First-principles data

With HSE06 hybrid DFT, we obtain for an N vacancy near the interface of SiO2 on GaN(1-100) (1.7 Å into the GaN from interface 1, at a site bonded to 4 Ga) (remark: one site in one model; shallow levels aren't counted; the defect moves or rebonds away from this site; includes a wider rearrangement of the stack; its rebonding leaves an atom further out short of a bond) a q(E_F = E_VBM), GaN of 3 e and a favored charge state under n-type-limit conditions, E_F = E_C of GaN of 1 e.